Hf<sub>4</sub>CoGa (F-43m) | DFT (r2SCAN) | bulk modulus B: 125 GPa
CaAs (P-62m) | DFT (r2SCAN) | total magnetic moment per atom: 0.0 μ_B/atom
ScO (scandium monoxide) (Pmmn) | DFT (r2SCAN) | total magnetic moment per atom: 0.0 μ_B/atom
Cu<sub>2</sub>ZnSiSe<sub>2</sub>S<sub>2</sub> (C2) | BSE on r2SCAN | S K-edge XLD: 0.18 Mb | Bethe-Salpeter exciton binding energy E<sub>b</sub> of the first S 1s absorption peak: -0.7 eV